Compound  Symmetry  Method  Magnetic anisotropy constant [MJ/m³]  Magnetic anisotropy energy [meV per magnetic atom]
Cr4GeAsN2  P-6m2  r2SCAN + spin-orbit coupling  -0.51  -0.076